| compound | symmetry | case | experimental value | method | remark | result |
|---|---|---|---|---|---|---|
| SrO₃ | Aea2, #41 | (100) facet, 11.7 Å thick film | - | HSE06 | - | electron affinity 0.80 eV |
| ordered In₀.₆₂₅Ga₀.₃₇₅Te₀.₂₅Se₀.₇₅ | P3m1, #156 | neutral indium-on-selenium antisite (site 5 of 6), 48 atoms/cell | - | r²SCAN+D3(BJ) | - | mean outward shift of the defect site's first shell of neighbours 0.091 Å; largest shift of a host atom 0.227 Å |
| Pd8SbP2 | C2/m | (100) surface, 10.6 Å film | - | HSEsol | - | calculated band gap 0.00 eV |
| CuAgIrY₃Mg₃ | P3, #143 | neutral carbon in an interstitial position, 27 atoms/cell | - | optB88-vdW | - | density of states within about 0.4 eV of the Fermi level 0.688 states/eV per atom |
| AuRhMn₂Sb₂ | P4̄m2, #115 | - | - | LAK | - | volume 21.4 Å³/atom |
| Sc2Ru3In | Cmmm | neutral In-on-Sc antisite, 24-atom cell, from the pure elements | - | PBEsol | - | formation energy 1.14 eV |
| Be4SeTe3 | P-4m2 | As substituting for Se, 1 in 8 | - | r2SCAN | - | substitution energy 2.10 eV |
| Ga₂AuPt | P3̄m1, #164 | palladium-on-gold substitution, 1 out of 9 | - | r²SCAN+SOC | - | density of states within about 0.4 eV of the Fermi level 0.334 states/eV per atom |
| PtCoF₆ | P3̄1c, #163 | neutral platinum vacancy, relative to the pure elements, supercell of 48 atoms | - | r2SCAN | - | formation energy 3.12 eV |
| GaNiTa | F4̄3m, #216 | neutral gallium vacancy, relative to the pure elements, supercell of 24 atoms | - | PBEsol | - | formation energy 4.62 eV |
| ordered LaAl₀.₅In₀.₅Se₂ | Pm, #6 | - | - | PET-OMat-S (machine-learned potential) | - | energy of mixing from LaInSe2 and LaAlSe2 in the Pmc21 structure 10.02 meV/atom |
| LaHfNbN3 | P21/m | (100) surface, 11.1 Å film | - | PBEsol | - | surface energy 2.25 J/m2 |
| GaIn₅TeSe₅ | - | neutral indium vacancy (site 3 of 5) in a sheet, relative to the pure elements, supercell of 36 atoms | - | r²SCAN+SOC | doubtful: it includes the strain energy of another functional's geometry | formation energy 2.74 eV |
| Ni₄Pd₃ | R3m, #160 | - | - | PET-OMat-S (machine-learned potential) | - | shear modulus (Hill average) 68.59 GPa; Young's modulus (Hill average) 182.8 GPa; elastic constant C11 290.8 GPa; elastic constant C12 139.6 GPa; elastic constant C13 116.8 GPa; elastic constant C33 311.6 GPa |
| CaRh2GaGe | I4mm | - | - | PBEsol | without LO-TO splitting | highest zone-center phonon frequency 272 cm-1 |
| Ag4CuIn | Cm | neutral Cu-on-Ag antisite (next to 8 Ag and 4 In), 36-atom cell, from the pure elements | - | SevenNet-l3i5 (machine-learned potential) | - | formation energy 0.22 eV |
| Ra₂TeH₂ | I4/mmm, #139 | - | - | PBEsol | - | bulk modulus 31 GPa |
| Ti₂CeO₆ | P3̄1m, #162 | (112̄0) facet, 10.1 Å thick film | - | PBEsol | - | ionization energy 7.07 eV |
| W₂TaTi₂N₅ | P3m1, #156 | neutral tantalum vacancy, 40 atoms/cell | - | r2SCAN | - | mean outward shift of the defect site's first shell of neighbours 0.073 Å; largest shift of a host atom 0.244 Å |
| ordered PbS₀.₅Te₀.₅ | R3m, #160 | (112̄0) facet, 10.6 Å thick film | - | LDA | - | surface energy 0.40 J/m2 |
| BaLi₂As₂ | I4/mmm, #139 | - | - | HSE06 | - | formation energy -0.99 eV/atom |
| Sc₆O₅ | C2/m, #12 | fluorine-on-oxygen substitution (site 3 of 3), 1 out of 15 | - | SevenNet-0 (machine-learned potential) | - | substitution energy 1.14 eV |
| Ga3NP2 | Imm2 | (010) surface, 21.9 Å film | - | HSE06 | - | ionization energy 5.72 eV |
| La3RhPt2In3 | P-62m | (10-10) surface, 19.9 Å film | - | r2SCAN | - | work function 3.00 eV |
| 2H-CuScO₂ | P6₃/mmc, #194 | selenium-on-oxygen substitution, 1 out of 16 | undoped CuScO2 (phase not stated): band gap 3.5 eV | HSE06 | - | calculated widest gap near the Fermi level 3.182 eV; calculated gap between filled and empty levels 3.182 eV |
| ordered Mg₀.₅Hg₀.₂₅Zn₀.₂₅Se | I4̄2m, #121 | (100) facet, 14.8 Å thick film | - | PBEsol | - | electron affinity 4.32 eV |
| AlMnB | C2/m, #12 | (010) facet, 7.3 Å thick film | - | r²SCAN+rVV10 | - | calculated band gap 0.00 eV |
| Mg3Hg2Se5 | I-4m2 | (100) surface, 6.4 Å film | - | BLYP+D3(BJ) | - | ionization energy 5.02 eV |
| A15 Nb₃Si | - | ruthenium-on-niobium substitution, 1 out of 24 | - | PET-MAD-S 1.6 (machine-learned potential) | - | substitution energy -0.25 eV |
| Hf₃S₅Te | P31m, #157 | 2D sheet, 4-layer stack | - | rVV10 | - | cleavage energy 0.36 J/m2 |
| SnLa₃O₂ | I4/mmm, #139 | hydrogen-on-oxygen substitution, 1 out of 10 | - | r2SCAN | - | substitution energy 5.65 eV |
| Al₆MnSi₂ | P6̄2m, #189 | (101̄0) facet, 11.8 Å thick film | - | HSE06 | doubtful | density of states within about 0.2 eV of the Fermi level 0.234 states/eV per atom |